Computed values

According to HSE06+D3, MgSi2P2Cl2 in R-3m, No. 166 (temperature: 300) has a component of the lattice thermal conductivity tensor along c at 300 K (DFT-HSE06, BTE) of 1.60 W m⁻¹ K⁻¹. At the r²SCAN level, Li2MgB4 in R-3m, No. 166 shows a net spin moment of 0.00 μB per atom.